{"formula": "Ba(BrO3)2", "sg": "Fdd2", "xc": "DFT-r2SCAN", "CBM effective mass [m₀]": 2.90}
{"formula": "KLiF2", "sg": "P4/nmm, no. 129", "xc": "DFT-r2SCAN", "CBM effective mass [m₀]": 0.63}
{"formula": "MgV5O12", "sg": "P1, no. 1", "xc": "r2SCAN+U", "CBM effective mass [m₀]": 4.80}
{"formula": "CeNI", "sg": "P4/nmm, no. 129", "xc": "r2SCAN+rVV10", "CBM effective mass [m₀]": 19.00}
{"formula": "Rb3Sc3HfSe8", "sg": "R-3m, no. 166", "xc": "r2SCAN+rVV10", "CBM effective mass [m₀]": 0.74}
{"formula": "NaLiThF6", "sg": "P42nm, no. 102", "xc": "DFT-r2SCAN", "CBM effective mass [m₀]": 17.00}
{"formula": "NaNi(CO3)(SO4)", "sg": "P21, no. 4", "xc": "r2SCAN+U", "CBM effective mass [m₀]": 29.00}
{"formula": "K2LiCu3F12", "sg": "C2, no. 5", "xc": "DFT-r2SCAN", "CBM effective mass [m₀]": 15.00}
{"formula": "Li4Sm3YSe8", "sg": "R-3m, no. 166", "xc": "DFT-r2SCAN", "CBM effective mass [m₀]": 0.51}
{"formula": "CsTlOsCl6", "sg": "C2, no. 5", "xc": "r2SCAN+rVV10", "CBM effective mass [m₀]": 25.00}
{"formula": "KCa2ReN4", "sg": "Pmn21, no. 31", "xc": "DFT-r2SCAN", "CBM effective mass [m₀]": 2.80}
{"formula": "Li4GeSe4", "sg": "Cmcm, no. 63", "xc": "DFT-r2SCAN", "CBM effective mass [m₀]": 0.64}
{"formula": "Li5Cu3O6", "sg": "P1, no. 1", "xc": "DFT-r2SCAN", "CBM effective mass [m₀]": 1.70}
{"formula": "C6H7Cl2N", "sg": "P-1, no. 2", "xc": "r2SCAN+rVV10", "CBM effective mass [m₀]": 5.60}
{"formula": "Li3PmTm2Te6", "sg": "C2/m, no. 12", "xc": "r2SCAN+rVV10", "CBM effective mass [m₀]": 0.40}
{"formula": "AuPS4", "sg": "P-1, no. 2", "xc": "r2SCAN+rVV10", "CBM effective mass [m₀]": 0.87}
{"formula": "Ca6Br5Cl7", "sg": "Amm2, no. 38", "xc": "r2SCAN+rVV10", "CBM effective mass [m₀]": 0.83}
{"formula": "TlNiInCl6", "sg": "P312, no. 149", "xc": "r2SCAN+U+rVV10", "CBM effective mass [m₀]": 11.00}
{"formula": "SrRhAtO6", "sg": "P312", "xc": "DFT-r2SCAN", "CBM effective mass [m₀]": 2.30}
{"formula": "K2SrGeCl6", "sg": "R3, no. 146", "xc": "r2SCAN+rVV10", "CBM effective mass [m₀]": 1.60}
{"formula": "K6IBr5", "sg": "C2/m", "xc": "r2SCAN+rVV10", "CBM effective mass [m₀]": 0.38}
{"formula": "YCuSnS3", "sg": "Cmcm, no. 63", "xc": "DFT-r2SCAN", "CBM effective mass [m₀]": 0.63}
{"formula": "Rb3Mn2GeCl9", "sg": "P-3m1, no. 164", "xc": "r2SCAN+U+rVV10", "CBM effective mass [m₀]": 0.61}
{"formula": "Cd3V2O8", "sg": "Cmce, no. 64", "xc": "DFT-r2SCAN", "CBM effective mass [m₀]": 2.90}
{"formula": "NaTl3Zn2F8", "sg": "P-3m1", "xc": "DFT-r2SCAN", "CBM effective mass [m₀]": 0.64}
{"formula": "BaSb2O4", "sg": "C2/m, no. 12", "xc": "r2SCAN+rVV10", "CBM effective mass [m₀]": 1.40}
{"formula": "YCrF7", "sg": "P21/c", "xc": "r2SCAN+U", "CBM effective mass [m₀]": 26.00}
{"formula": "Na2DyBiS4", "sg": "P2/m", "xc": "DFT-r2SCAN", "CBM effective mass [m₀]": 0.44}
{"formula": "Sc2VO4(AsO4)", "sg": "I-4m2, no. 119", "xc": "DFT-r2SCAN", "CBM effective mass [m₀]": 2.00}
{"formula": "C24H20N6O2", "sg": "P-1", "xc": "r2SCAN+rVV10", "CBM effective mass [m₀]": 7.20}
{"formula": "beta-Zn2(SeO3)Cl2", "xc": "r2SCAN+rVV10", "CBM effective mass [m₀]": 2.20}
{"formula": "Tl2Ag2ZrS4", "sg": "C2/m, no. 12", "xc": "DFT-r2SCAN", "CBM effective mass [m₀]": 0.74}